Calculated properties

Calculations on an O atom (bonded to 2 In and 1 Ga; 3.49 Å from the defect) at an O vacancy holding one H (charge +1; as H on metal; the missing O was bonded to 1 In and 2 Ga; nearest metals Ga at 1.9 Å, Ga at 2.0 Å, In at 2.3 Å, In at 3.3 Å and Ga at 3.5 Å) in indium gallium oxide (amorphous, 1 In per 2 Ga) with r2SCAN (remark: such values missed their lab check; a learned potential made the glass) yield a quadrupole coupling C_Q of ¹⁷O of 5.64 MHz and a field-gradient asymmetry η of 0.74.
Calculations on the reaction Ru(tmm)(CO)3 → Ru(tmm)(CO)2* + CO (Ru(tmm)(CO)3 = tricarbonyl(trimethylenemethane)ruthenium) at a full inhibitor layer of butanoic acid (bound by nPrCOOH + OH* → C4H7O2* + H2O; 3.4 per nm²) on amorphous SiO₂ with 4.1 OH per 100 Å² of surface (slab cell with a surface area of 1.45 nm²) with HSE06-D3(BJ)//r²SCAN+rVV10 (remark: not checked against measurements; one patch of a glass that a learned potential made; the slab has a lower form) yield a reaction energy (from the separated reactants to the adsorbed products) of 1.32 eV.
With PBE0-D3(BJ)/SMD//B3LYP-D4, we obtain for the aqueous cleavage of the Ge-Si bond of Ge(SiH3)2(OH)-SiH3 (a cluster model of SiGe) by HF2⁻ (3 further explicit waters, etchant at 1 mol/L, direct path with no adduct) (remark: this method missed its lab check) a Gibbs energy of the reactant complex relative to the separated reactants (25 °C) of 19.2 kJ/mol and a Gibbs energy of the product complex relative to the separated reactants (25 °C) of 23.2 kJ/mol.
With HSE06 at r²SCAN's lattice, we obtain for the Si_Y defect in cubic yttria in Ia3̄ (charge +1, C2 symmetry, local vibrational mode: the 2nd highest of 4) (remark: its lab check passed, but had no case like this) a harmonic wavenumber of 773 cm-1.